First-principles data

2H-MoTe2 (P63/mmc) with Re on 4.17% of the Mo sites (5.4×10²⁰ cm⁻³), bulk layered crystal, periodic array of neutral dopants, at the undoped r2SCAN+rVV10 lattice, site symmetry mm2, no spin-orbit coupling / LAK on r²SCAN+rVV10 geometries (remark: not checked against measurements; another form is close in energy, and other methods may prefer it; one dopant per cell can't show mixed charge states) / number of free carriers per dopant atom in the host bands 0.00
Sc-doped β-Ga2O3 (C2/m, 4.17% of Ga sites substituted, 1.6×10²¹ cm⁻³), neutral dopant in a periodic supercell, site coordinated by 6 O, undoped r2SCAN lattice parameters, Cs site symmetry, without SOC / TASK on r²SCAN geometries (remark: not checked against measurements) / number of free carriers per dopant atom in the host bands 0.00
hexagonal ZnO (P63mc) in which Sn substitutes for 1.39% of the Zn (dopant concentration 5.9×10²⁰ cm⁻³), periodically repeated neutral dopants, lattice constants fixed at the undoped r2SCAN values, no SOC / TASK on r²SCAN geometries (remark: not checked against measurements; one dopant per cell can't show mixed charge states) / number of free carriers per dopant atom in the host bands 0.00
GaAs (F-43m) with N replacing 3.12% of the As atoms (6.9×10²⁰ cm⁻³), periodically repeated neutral dopants, lattice constants fixed at the undoped r2SCAN values, no SOC / TASK on r²SCAN geometries (remark: not checked against measurements) / number of free carriers per dopant atom in the host bands 0.00
S-doped β-Ga2O3 (C2/m, 5.56% of O sites substituted, 3.2×10²¹ cm⁻³), periodic array of neutral dopants, site beside 3 Ga (1 of them tetrahedral), at the undoped r2SCAN lattice, no spin-orbit coupling / r²SCAN (remark: not checked against measurements) / number of free carriers per dopant atom in the host bands 0.00
tin-doped 4H-SiC (P6_3mc) containing 1.0×10²¹ cm⁻³ of substitutional Sn_Si (2.08% of that sublattice), neutral dopant in a periodic supercell, hexagonal site with 4 C neighbors, undoped r2SCAN lattice parameters, 3m site symmetry, without SOC / TASK on r²SCAN geometries (remark: not checked against measurements; another form is close in energy, and other methods may prefer it) / number of free carriers per dopant atom in the host bands 0.00
In2O3 (Ia-3) with Sc on 3.12% of the In sites (9.5×10²⁰ cm⁻³), periodic array of neutral dopants, site beside 6 O, at the undoped r2SCAN lattice, site symmetry 2, no spin-orbit coupling / r²SCAN (remark: not checked against measurements; another form is close in energy, and other methods may prefer it) / number of free carriers per dopant atom in the host bands 0.00